{"compound": "PbMgCd2Zn2Se6", "space_group": "Cm", "method": "HSE06", "remark": "doubtful: the cell and its end members may not have kept one structure", "energy of mixing from PbCd3Zn2Se6 and PbMg3Zn2Se6 in the Cm structure [meV/atom]": -2.652}